DFT results

Calculations on Al2CoIr2FeZr2 (space group No. 115) (+1.5% [001] uniaxial strain) with GGA-PBEsol yield a magnetic moment per atom of 0.1 μB per atom.
Calculations on PtMoGe (space group No. 62) with GGA-PBEsol (remark: without LO-TO splitting) yield a highest phonon wavenumber at q = 0 (without LO–TO splitting) of 274 cm^-1.
With r²SCAN, we obtain for MoCo5 (space group Cmmm) (-1.5% biaxial strain in the (100) plane) an a of 3.585 angstrom, a b-axis lattice constant of 10.77 angstrom, a lattice constant c of 3.480 angstrom, a crystal density of 9.655 g/cc, an average nearest-neighbor distance of 2.443 angstrom and a minimum first-shell coordination distance d_min of Mo of 2.498 angstrom.
Calculations on In2AsP (space group P4/mmm) with rVV10 yield an electronic density of states near the Fermi level (within about 0.2 eV) of 0.638 states/eV per atom.
Calculations on YTaIr2Sb2 (space group Pmn21) with GGA-PBEsol yield an orientationally averaged effective hole mass (harmonic average) of 0.726 m₀.
With LDA, we obtain for Ga4Y5 (space group No. 12) (fixed La5Ga4 cell) an electronic density of states near the Fermi level (within about 0.2 eV) of 0.901 states/eV per atom.
Calculations on Cr2AgSe4 (space group Fd-3m) (spins parallel) with BEEF-vdW yield an average volume per atom of 23 Å3/atom.
Calculations on AlRhPtRu (space group No. 216) (fixed RuPtNiAl cell) with GGA-PBEsol yield an average nearest-neighbor distance of 2.587 angstrom and an average nearest-neighbor distance at the 8-coordinate Rh site of 2.587 angstrom.
Calculations on Ta2Ir5RuGe4 (space group I4/mmm) with vdW-DF2 (remark: doubtful: it includes the strain energy of another functional's geometry) yield an E_f of 0.0 eV/atom.
Calculations on NiHfSi3 (space group No. 65) with GGA-PBEsol yield a Debye temperature derived from elastic moduli of 487.6 K.
With GGA-PBEsol, we obtain for Zr3Ca4O10 (space group No. 139) (at 4 GPa) a me* of 0.51 m₀.
With vdW-DF-cx, we obtain for ZnCa4Te5 (space group No. 166) a me* of 0.46 m₀.
With r²SCAN, we obtain for Pd9Mn7 (space group No. 139) (at 3 GPa) (remark: not the ground state) an electronic density of states near the Fermi level (within about 0.4 eV) of 0.314 states/eV per atom, a spin polarization around the Fermi energy of -20.14 % and a largest single-site spin moment (m_max) of 4.168 μ_B.
Calculations on rhombohedral arsenic (at 0.5 GPa) with rVV10 yield an electronic density of states near the Fermi level (within about 0.2 eV) of 0.110 states/eV per atom.
With r²SCAN, we obtain for PtSrH4 (space group No. 71) an E_f of -0.6 eV/atom.
With HSE06, we obtain for cubic K3ScF6 (space group Fm-3m) a calculated Eg of 8.3 eV.
Calculations on Al6Mg2N (space group No. 225) with HSE06 yield a calculated Eg of 0.0 eV.
With r²SCAN, we obtain for FeCoYGe2 (space group No. 119) an electronic density of states near the Fermi level (within about 0.2 eV) of 0.478 states/eV per atom.
Calculations on GaNi2BiO6 (space group No. 146) with r²SCAN yield a largest single-site spin moment (m_max) of 1.548 μ_B.
Calculations on Ge7C (space group No. 215) (-0.8% (111) biaxial strain) with CHGNet 0.3.0 (machine-learned potential) yield a total energy per atom referenced to zero strain of 0.259 meV/atom and a half-trace of the in-plane stress tensor (compression negative) of -0.206 GPa.
Calculations on Li2BaCd2Ge2 (space group R-3m) (-2% uniaxial strain along [1-100]) with CHGNet 0.3.0 (machine-learned potential) yield an average volume per atom of 24 Å3/atom.
With rVV10, we obtain for C12H8AgN5O3 (space group No. 5) (at 3 GPa) (remark: doubtful) an orientationally averaged effective hole mass (harmonic average) of 3.644 m₀.
Calculations on Ga5Ni2RhRu2 (space group No. 166) with r²SCAN yield an E_f of -0.4 eV/atom.
With PET-OMAD-S (machine-learned potential), we obtain for HgAuTi4C2 (space group No. 187) a bulk modulus of 146 GPa.